Simulation summary

## Hf₂VN₃ (P2/m, No. 10), +2.4% biaxial strain in the (001) plane
MACE-MPA-0 (machine-learned potential) results
strain energy: 15.38 meV/atom
average in-plane normal stress (+ tensile, − compressive): 9.261 GPa